First-principles data

* LaTiO2N in I212121: HSE computed energy gap 2.32 eV
* LiNbO3-type ZnTiO3 in R3c: HSE computed energy gap 4.65 eV; vs lab value: ZnTiO3 (R-3): band gap 3.06 eV
* KBiO2 in C2/c: G0W0 with spin-orbit coupling computed energy gap 3.38 eV
* Ca3V4O13 in C2/c: HSE computed energy gap 4.64 eV
* Nb5S8 in P312: r²SCAN computed energy gap 0.00 eV
* Bi2GaO5 in C2/c: HSE computed energy gap 0.00 eV
* Ba2CaTi3O9 in P4/mmm: HSE computed energy gap 3.26 eV
* CaPd2Ga in P63/mmc, no spin: r²SCAN computed energy gap 0.00 eV
* Gd8BiAl7O24 in P-1: HSE computed energy gap 4.61 eV
* ordered MgTe0.75S0.25 in Pmm2: HSE computed energy gap 2.65 eV
* AgGaGe2Se6 in Cc: G0W0 with spin-orbit coupling computed energy gap 2.42 eV; vs lab value: AgGaGe2Se6 (phase not stated): optical gap 2.29 eV (single crystal, 150 K)
* Er2Ti2O7 pyrochlore: DD-r2SCANH (remark: 4f levels left out) computed energy gap 4.95 eV
* InSbSe in Pm: HSE computed energy gap 1.35 eV
* spinel CdAl2O4: evGW0 computed energy gap 5.72 eV
* Hf3Se2 in P63/mmc: r²SCAN computed energy gap 0.00 eV
* Zn2GeSiP4 in I-4: HSE computed energy gap 1.94 eV